Computed values

We ran r2SCAN on a neutral vacancy on the cadmium sublattice in Ca5Cu2Cd [I4/mcm] (simulation box of 32 atoms) and found that its average displacement of first-nearest-neighbor atoms away from the defect site is 0.027 Å and its maximum host-atom displacement Δr_max is 0.140 Å.
We ran r2SCAN+D3(BJ) on a neutral vacancy on the gallium sublattice (site 1 of 3) in ordered In0.625Ga0.375Se [Pm] (simulation box of 32 atoms) and found that its average displacement of first-nearest-neighbor atoms away from the defect site is -0.526 Å and its maximum host-atom displacement Δr_max is 1.158 Å.